Simulation summary

compound & space group & method & result \\
\hline
La$_{4}$Sr$_{3}$O$_{9}$ & Cc, #9 & r²SCAN shifted to the HSE06 gap & n$_{c}$(589 nm) 2.01; index of refraction along b at a wavelength of 589 nm 2.03; refractive index at 589 nm normal to the bc plane 2.03 \\
NiLa$_{2}$As$_{2}$ & P6$_{3}$/mmc, #194 & r2SCAN & average Bader charge of La 1.62 e; average Bader charge of Ni -0.35 e; average Bader charge of As -1.44 e \\
ZnNiY$_{2}$ & Amm2, #38 & r2SCAN & unscreened free-carrier plasma energy ħω_p 3.37 eV; minimum Drude plasma frequency over polarization directions 2.87 eV; energy of the lowest plasmon mode 13.17 eV; −ε′/ε″ (633 nm) 0.35; fraction of incident sunlight absorbed by an opaque specimen 38 %; luminous transmittance of a 10 nm thick film 30 % \\
Sn$_{6}$Ir$_{4}$Ba & I-42m, #121 & r2SCAN & unscreened free-carrier plasma energy ħω_p 2.83 eV; minimum Drude plasma frequency over polarization directions 1.46 eV; energy of the lowest plasmon mode 13.74 eV; fraction of incident sunlight absorbed by an opaque specimen 55 %; luminous transmittance of a 10 nm thick film 20 %; hyperbolic bandwidth 0.20 eV \\
Y6PSe3S2 & C2/m & r2SCAN & luminous transmittance of a 10 nm thick film 71 %; hyperbolic bandwidth 0.34 eV; average interband ε₂ between 800 and 2500 nm 19 \\
MgNiIn & P21/m & r2SCAN & ħω_p 4.73 eV; rms electron group velocity at E$_{F}$ 6.42 ×10⁵ m/s; figure of merit ρ$_{0λ}$ 14.7 ×10⁻¹⁶ Ω m²; lowest free-carrier plasma energy 3.79 eV; plasma frequency along the direction where it is highest 5.38 eV; ρλ product along the best axis 11.6 ×10⁻¹⁶ Ω m² \\
IrLa$_{6}$Se$_{3}$S$_{2}$ & C2/m, #12 & r²SCAN+rVV10 & second-order elastic constant C$_{44}$ 66.4 GPa; second-order elastic constant C$_{55}$ 29.1 GPa; second-order elastic constant C$_{66}$ 29.2 GPa; second-order elastic constant C$_{15}$ 9.3 GPa; second-order elastic constant C$_{25}$ -7.7 GPa; second-order elastic constant C$_{35}$ -5.8 GPa \\
SnCoFeZr & F-43m, #216 & r2SCAN & reflectivity at 450 nm 49 %; reflectivity at 550 nm 43 %; reflectivity at 633 nm 43 %; reflectivity at 650 nm 43 % \\
C$_{4}$H$_{17}$B$_{11}$ & P2$_{1}$/m, #11 & r²SCAN+rVV10 & number of 2p electrons per carbon atom in filled states 3.2; VBM-referenced center of mass of the occupied C 2p partial DOS -4.63 eV; number of 1s electrons per hydrogen atom in filled states 0.8; VBM-referenced center of mass of the occupied H 1s partial DOS -2.97 eV; number of 2p electrons per boron atom in filled states 2.4; VBM-referenced center of mass of the occupied B 2p partial DOS -2.99 eV \\
PdRhCo$_{2}$ & P4/mmm, #123 & r2SCAN & electronic density of states at the Fermi level N(E$_{F}$) 0.73 per eV per atom \\
Pt$_{2}$PdRh$_{4}$ & R-3m, #166 & r2SCAN & unscreened free-carrier plasma energy ħω_p 7.36 eV; minimum Drude plasma frequency over polarization directions 6.68 eV; −ε′/ε″ (633 nm) 1.3; fraction of incident sunlight absorbed by an opaque specimen 17 %; luminous transmittance of a 10 nm thick film 14 %; hyperbolic bandwidth 0.00 eV \\
GaAu$_{2}$Sr & Pnma, #62 & r2SCAN & average Bader volume of Sr 18.5 Å3; average Bader volume of Au 26.8 Å3; average Bader volume of Ga 16.6 Å3 \\
Sn$_{2}$Zn$_{2}$Mg$_{2}$Ba & R-3m, #166 & r2SCAN & imaginary part of the dielectric constant due to interband transitions at 0.5 eV 2.7; imaginary part of the dielectric constant due to interband transitions at 0.75 eV 25; imaginary part of the dielectric constant due to interband transitions at 1 eV 25; imaginary part of the dielectric constant due to interband transitions at 1.25 eV 26; imaginary part of the dielectric constant due to interband transitions at 1.5 eV 31; imaginary part of the dielectric constant due to interband transitions at 2 eV 28 \\
C$_{14}$H$_{28}$CoN$_{2}$O$_{12}$ & P-1, #2 & r²SCAN+U+rVV10 & hole mass 3° off [01−1] 8.7 m_0; hole mass 18° off [011] 33 m_0 \\
scandium(III) selenide & P-1, #2 & r2SCAN & hole effective mass at 2° from the b axis 0.42 m_0; m* of holes at 9° from the normal to (100) 0.43 m_0; m$_{h}$* (⊥ ab plane) 1.4 m_0 \\
K2NaPaTe4 & P2/m & HSE06 & computed electronic band gap 1.66 eV \\